{"formula": "ZrSnSe4", "case": "sheet, +1.6% biaxial strain in its plane", "xc": "GGA-PBEsol", "near-Fermi-level density of states (DOS, window half-width ≈ 0.2 eV) [states/eV per atom]": 0.209}
{"formula": "Ru", "case": "-1% (0001) biaxial strain", "xc": "DFT-LDA", "near-Fermi-level density of states (DOS, window half-width ≈ 0.2 eV) [states/eV per atom]": 0.780, "average electron speed at the Fermi level [10⁵ m/s]": 6.725, "strain energy per atom [meV/atom]": 6.550, "mean in-plane stress σ∥ (positive = tensile) [GPa]": -8.120}
{"formula": "TiMoAlC", "sg": "P-3m1", "case": "+3% biaxial strain in the (0001) plane, other dimensions held", "xc": "GGA-PBEsol", "near-Fermi-level density of states (DOS, window half-width ≈ 0.2 eV) [states/eV per atom]": 0.301, "strain energy per atom [meV/atom]": 28.26, "mean in-plane stress σ∥ (positive = tensile) [GPa]": 10.84}
{"formula": "Al", "measured": "shear modulus = 27 GPa (291 K), Young's modulus = 70 GPa (thin rod), C11 = 108.2 GPa (single crystal, 293 K, isothermal), C12 = 61.3 GPa (fcc)", "xc": "GGA-PBEsol", "near-Fermi-level density of states (DOS, window half-width ≈ 0.2 eV) [states/eV per atom]": 0.384, "average electron speed at the Fermi level [10⁵ m/s]": 14.91, "VRH shear modulus G [GPa]": 35.56, "E_Hill [GPa]": 93.34, "single-crystal elastic constant C11 [GPa]": 122.9, "single-crystal elastic constant C12 [GPa]": 63.03}
{"formula": "PbSnTe2", "sg": "Pmma", "xc": "optB88-vdW", "remark": "doubtful", "near-Fermi-level density of states (DOS, window half-width ≈ 0.2 eV) [states/eV per atom]": 0.064}
{"formula": "BaSrNiBiO6", "sg": "F-43m", "xc": "r²SCAN", "remark": "doubtful", "near-Fermi-level density of states (DOS, window half-width ≈ 0.2 eV) [states/eV per atom]": 0.116}
{"formula": "Ge6O", "sg": "P-31m", "case": "10 GPa", "xc": "GGA-PBE", "remark": "doubtful: the k-mesh, or the interpolation on it, may be too coarse", "near-Fermi-level density of states (DOS, window half-width ≈ 0.2 eV) [states/eV per atom]": 0.445}
{"formula": "Te", "sg": "Pm-3m", "case": "shear strain of +1.12% between the [100] and [001] directions", "xc": "DFT-LDA", "near-Fermi-level density of states (DOS, window half-width ≈ 0.2 eV) [states/eV per atom]": 0.535, "average electron speed at the Fermi level [10⁵ m/s]": 16.28, "strain energy per atom [meV/atom]": -0.015, "tangential stress [GPa]": 0.013}
{"formula": "OSTa", "sg": "Cmmm", "xc": "LAK", "near-Fermi-level density of states (DOS, window half-width ≈ 0.2 eV) [states/eV per atom]": 0.421}
{"formula": "CoNiPtRu", "sg": "Pmmm", "xc": "rSCAN", "near-Fermi-level density of states (DOS, window half-width ≈ 0.2 eV) [states/eV per atom]": 0.642, "average electron speed at the Fermi level [10⁵ m/s]": 3.933, "near-EF spin polarization [%]": -18.74, "maximum local spin moment [μ_B]": 2.136}
{"formula": "Ge2Te5V2", "sg": "P-3m1", "xc": "DFT-LDA", "near-Fermi-level density of states (DOS, window half-width ≈ 0.2 eV) [states/eV per atom]": 0.858, "near-EF spin polarization [%]": 95.06, "maximum local spin moment [μ_B]": 2.547}
{"formula": "Mo3Nb2VS12", "case": "sheet, -3% biaxial strain in its plane", "xc": "GGA-PBE", "near-Fermi-level density of states (DOS, window half-width ≈ 0.2 eV) [states/eV per atom]": 0.581, "strain energy per atom [meV/atom]": 26.36, "mean in-plane 2D stress (positive = tensile) [N/m]": -4.707}